compound	system	method	remark	stable charge with the Fermi level at the VBM of amorphous InGaZnO4 [e]
O vacancy with 2 N replacing 2 neighboring O near the a-SiO₂/a-InGaZnO₄ interface (model 2)	z = 0.5 Å into amorphous InGaZnO₄, with z = 0 at interface 2	HSE06	one site in one model; shallow levels aren't counted; involves a charge at which two N have bonded as N2 or its anion; the defect moves or rebonds away from this site; a nearby site is lower; a lower state of another sort isn't counted; includes a wider rearrangement of the stack	6